Computed values

Formula	Symmetry	System	Functional	Mean ε_trans [%]
SrCaAu2Ga2	P-3m1	-0.75% uniaxial strain along [1-100]	DFT (r2SCAN)	0.257
BiSeO	I4/mmm	-1% uniaxial strain along [001]	DFT-PBEsol	0.213
SnMgSe2	P63mc	+1.6% uniaxial strain along [1-100]	r2SCAN+rVV10	-0.575
ordered SnS0.25Se0.75	No. 166	uniaxial strain ∥ [1-100]: -3.6%	DFT (r2SCAN)	1.178
NiAs-type AlAs	P63/mmc	+2% uniaxial strain along [0001]	DFT (r2SCAN)	-0.618
Sc3InN4	I4/mmm	+1% uniaxial strain along [001]	DFT (r2SCAN)	-0.249
α-Ti	P63/mmc	-0.8% uniaxial strain along [1-100]	DFT-PBEsol	0.245
CuK4CsO2Se	No. 123	uniaxial strain ∥ [001]: -1.5%	DFT (r2SCAN)	0.390
Ga4NP2Sb	No. 156	uniaxial strain ∥ [1-100]: -1%	DFT (r2SCAN)	0.296
AlGaNP	No. 156	uniaxial strain ∥ [11-20]: -0.75%	DFT (r2SCAN)	0.188
SnCdPb3S5	No. 160	uniaxial strain ∥ [0001]: +0.5%	hybrid DFT (HSE06)	-0.163
Hf2N2S	No. 164	uniaxial strain ∥ [0001]: +1.5%	DFT (r2SCAN)	-0.316
HgCd5Se4Te2	No. 156	uniaxial strain ∥ [11-20]: +4.5%	DFT (r2SCAN)	-1.696
Ni4Nb4SiGe3	No. 107	uniaxial strain ∥ [110]: +0.75%	DFT (r2SCAN)	-0.253
ScSr2O3Cl	No. 129	uniaxial strain ∥ [110]: -1.5%	DFT (r2SCAN)	0.383
VZn2AcN4	No. 121	uniaxial strain ∥ [001]: +2%	DFT (r2SCAN)	-0.585